DFT results

At the r²SCAN+rVV10 level, t-ZrO2:Sc (P42/nmc) with 12.5% Sc on the cation sublattice and 3.12% charge-compensating V_O on the O sublattice (in-plane lattice fixed to the polar phase's (001) plane at -2% biaxial strain, most stable orientation of this phase, one Zr28Sc4O62 special quasirandom structure) shows an ECN of Sc of 6.3, a mean bond length of scandium atoms of 2.144 Å, an ECN of Zr of 6.8, a mean bond length of zirconium atoms of 2.152 Å, an ECN of O of 3.5 and a mean bond length of oxygen atoms of 2.151 Å. According to r²SCAN+rVV10, polar orthorhombic (Pca21) HfO2 with Sc on 12.5% of the cation sites and compensating vacancies on 3.12% of the O sites ((001) film at 0% biaxial strain, one quasi-random Hf28Sc4O62 cell) has an ECN of Sc of 6.1, a mean bond length of scandium atoms of 2.126 Å, an ECN of Hf of 6.6, a mean bond length of hafnium atoms of 2.125 Å, an ECN of O of 3.4 and a mean bond length of oxygen atoms of 2.125 Å. At the r²SCAN+rVV10 level, Sc/V co-substituted HfO2 (monoclinic, P21/c) with cation fractions of 3.12% and 3.12%, respectively (zero stress, one Hf30ScVO64 special quasirandom structure (SQS)) shows an ECN of Sc of 6.5, a mean bond length of scandium atoms of 2.144 Å, an ECN of Hf of 6.7, a mean bond length of hafnium atoms of 2.123 Å, an ECN of V of 4.5 and a mean bond length of vanadium atoms of 1.862 Å. At the r²SCAN+rVV10 level, Sc-substituted Pbca HfO2 (antipolar orthorhombic), Sc/(all cations) = 6.25%, compensating O vacancy site fraction = 1.56% (in-plane lattice fixed to the polar phase's (001) plane at +1% biaxial strain, most stable orientation of this phase, one Hf30Sc2O63 special quasirandom structure) shows an ECN of Sc of 6.3, a mean bond length of scandium atoms of 2.146 Å, an ECN of Hf of 6.8, a mean bond length of hafnium atoms of 2.135 Å, an ECN of O of 3.4 and a mean bond length of oxygen atoms of 2.134 Å.